DFT results

compound & system & theory & remark & net s spin on the atom (in its PAW sphere) [electrons] & net p spin on the atom (in its PAW sphere) [electrons] & net d spin on the atom (in its PAW sphere) [electrons] \\
\hline
a-InGaZnO$_4$ cooled at a rate of 3 × 10¹² K/s & Ga atom (neighbours O at 1.79, 1.88 and 1.89 Å; nearest metal Zn at 2.99 Å; 1.79 Å from the defect) with the most spin in its sphere at an O vacancy (charge +1; the missing O was bonded to 2 Ga and 2 Zn; nearest metals Ga at 1.8 Å, Zn at 2.0 Å, Zn at 2.3 Å, Ga at 2.4 Å and Ga at 3.6 Å) & r²SCAN & a learned potential made the glass; this form is never the stable one in HSE06 & 0.069 & 0.089 & 0.013 \\